defect chalcopyrite Al$_2$HgTe$_4$ (1 0 0) | r2SCAN+rVV10 | surface energy: 0.50 J/m²